Computed values

According to HSE06 hybrid DFT, Ge on Si's site next to interstitial K in alpha-quartz SiO2 [P3221] (charge 0, spin 1/2, about C1 symmetry, nucleus: Ge with 4 O at 1.83 to 1.90 Å, part of the defect and with the most spin) (remark: this charge is never the stable one) has a germanium-73 quadrupole coupling constant (QCC) of -41.2 MHz, an electric field gradient asymmetry parameter of 0.21, a spin density integrated over the atom's Voronoi cell of 0.503 electrons, a site-projected net spin of s character (PAW sphere) of 0.223 electrons, a p-projected spin magnetization within the atom's PAW sphere of 0.106 electrons and a Nd↑ − Nd↓ in the atom's PAW sphere of 0.016 electrons.
At the r2SCAN on HSE06 geometries level, the N_{O}–F_{O} center in argutite (GeO₂) (charge +1, spin 1/2, about C2v symmetry, nucleus: Ge with 4 O at 1.81 to 1.89 Å, 1 N at 1.89 Å and 1 F at 2.07 Å, 1.89 Å from the atom with the most spin, mean of 2 alike) shows a germanium-73 quadrupole coupling constant (QCC) of 43.3 MHz and a spin density integrated over the atom's Voronoi cell of -0.009 electrons.
At the r2SCAN on HSE06 geometries level, the Ge_{Al}–Ca_{Al} center in alpha-Al₂O₃ (charge +2, spin 1, about C1 symmetry, nucleus: Ge with 6 O at 1.87 to 1.93 Å, part of the defect, 5.3 Å from the atom with the most spin) shows a germanium-73 quadrupole coupling constant (QCC) of -3.67 MHz and a spin density integrated over the atom's Voronoi cell of 0.000 electrons.
At the DD-PBE0 on HSE06 geometries level, the Ge_{Y}–Ge_{Y} center in cubic Y₂O₃ [Ia3̄, No. 206] (charge +1, spin 1/2, on the Y site with 6 O at a mean 2.28 Å and the Y site with 6 O at a mean 2.28 Å, about C1 symmetry, nucleus: Ge with 3 O at 1.82 to 1.89 Å, part of the defect and with the most spin) (remark: this charge is never the stable one; the sign means little, as η is near 1) shows a germanium-73 quadrupole coupling constant (QCC) of 18.8 MHz.
According to PBEsol on HSE06 geometries, the N_{C}–Ge_{C} center in C [Fd3̄m, No. 227] (charge 0, spin 1/2, about Cs symmetry, nucleus: Ge with 1 N at 1.73 Å and 3 C at 1.77 to 1.79 Å, part of the defect, 2.69 Å from the atom with the most spin) has a germanium-73 quadrupole coupling constant (QCC) of -52.2 MHz and a spin density integrated over the atom's Voronoi cell of 0.004 electrons.
At the DD-PBE0 on HSE06 geometries level, Ge on Al's site next to Zr on Al's site in wurtzite AlN [P63mc] (charge +1, spin 1/2, about Cs symmetry, nucleus: Ge with 4 N at 1.85 to 1.89 Å, part of the defect, 3.35 Å from the atom with the most spin) (remark: this charge is never the stable one) shows a germanium-73 quadrupole coupling constant (QCC) of 12.2 MHz and a spin density integrated over the atom's Voronoi cell of 0.022 electrons.
According to r2SCAN on HSE06 geometries, the Si_{N}–Ge_{Si} center in beta-Si₃N₄ [P6₃/m, No. 176] (charge +2, spin 1/2, on the N site with 3 Si at a mean 1.74 Å, about Cs symmetry, nucleus: Ge with 5 N at 2.50 to 2.87 Å and 3 Si at 2.50 to 2.83 Å, part of the defect and with the most spin) has a germanium-73 quadrupole coupling constant (QCC) of -96.2 MHz and a spin density integrated over the atom's Voronoi cell of 0.283 electrons.
According to DD-PBE0 on HSE06 geometries, the Nb_{Zr}–Ge_{Zr} center in monoclinic ZrO₂ [P2₁/c, No. 14] (charge -2, spin 1/2, about C1 symmetry, nucleus: Ge with 3 O at 1.95 to 2.02 Å, part of the defect, 3.09 Å from the atom with the most spin) has a germanium-73 quadrupole coupling constant (QCC) of 49.9 MHz and a spin density integrated over the atom's Voronoi cell of 0.001 electrons.